Mo substituting for Si at the Σ5 (310)[001] symmetric tilt grain boundary in fluorite NiSi₂, solute concentration at the boundary of 1 atom/0.92 nm² by DFT (r2SCAN) (remark: not checked against measurements; the solute relaxes over 1 Å off that site) -> segregation energy from its most stable form, off the lattice sites beside an empty Si site, in bulk NiSi2 (negative if bound) (most stable site) -0.53 eV